formula; symmetry; theory; magnetic moment per atom [μ_B/atom]
Nb4Ni2N; Fd-3m; r²SCAN; 0.00
Tl2GeO3; Pnma; r²SCAN; 0.00
Gd6WO12; R-3; r2SCAN+U; 0.00
Eu3As2O6; R-3m; r²SCAN; 1.91
MnPd3; Fm-3m; r²SCAN; 0.00
NaLi3Cl4; Pm-3m; GGA-PBE; 0.00
NiCuBe2; Fm-3m; GGA-PBE; 0.00
ScFeH4; P4/mmm; r²SCAN; 0.00
LiH4BO4; C2; r2SCAN+rVV10; 0.00
Sr(OH)Cl·2H2O; Cm; r2SCAN+rVV10; 0.00
Ca2AsBr; R-3m; r2SCAN+rVV10; 0.00
Lu2CdS4; Fd-3m; r2SCAN+rVV10; 0.00